(0001) surface of β-Si3N4 bearing 6.0 NH2 and 6.0 NH per square nanometer, band of the N-H stretch of hydrogen-bonded NH2 bonded to two Si (the lower in wavenumber of 2 such; one mode per cell) at the reacting site after the step N-H* + MoF6 → N-MoF5* + HF, A_cell = 1.5 nm² by rev-vdW-DF2 (remark: the product may have lower forms) -> average length of the stretching bonds 1.062 Å